| Crystal | Symmetry | Case | Method | Remark | net magnetic moment μ [Bohr magnetons per atom] |
|---|---|---|---|---|---|
| TmZnAl | P63/mmc | - | optPBE-vdW | - | 0.45 |
| CePt2Al2 | P4/nmm, no. 129 | - | DFT (PBEsol) | - | 0.12 |
| Mo3PbO8 | Immm, no. 71 | - | DFT (PBEsol) | - | 0.17 |
| CuIn2S4 | P63mc, no. 186 | - | r2SCAN+rVV10 | - | 0.05 |
| ordered Mo0.25W0.75Co2 | P-4m2, no. 115 | - | HSE06 hybrid DFT | - | 1.47 |
| Rb2NaMnH6 | P-3m1, no. 164 | - | DFT (PBEsol) | - | 0.20 |
| Ti4Ru2Fe4Ir2Zn3Ga | Fmm2, no. 42 | at 2 GPa | r2SCAN meta-GGA | doubtful | 0.38 |
| NaInMoF6 | P312 | on the lattice of NaInTiF6 | DFT (PBEsol) | - | 0.22 |